[PET-OMat-S (machine-learned potential)] tetragonal CoIr2Si6 (#139): elastic constant C44 = 42.15 GPa
[PET-OMat-S (machine-learned potential)] Hg2Cd5S6Te (R3m): elastic constant C44 = 14.12 GPa, Poisson's ratio (Hill average) = 0.350, longitudinal speed of sound in a polycrystal = 3.542 km/s, transverse speed of sound in a polycrystal = 1.703 km/s, elastic Debye temperature = 188.4 K
[Stillinger-Weber (force field)] Zn4S2SeTe (P3m1): elastic constant C44 = 30.60 GPa, Poisson's ratio (Hill average) = 0.327, longitudinal speed of sound in a polycrystal = 5.495 km/s, transverse speed of sound in a polycrystal = 2.785 km/s, elastic Debye temperature = 326.6 K
[PET-OMAD-S+D3(BJ) (machine-learned potential)] tetragonal Ag2AlGaS4 (#82): elastic constant C44 = 12.40 GPa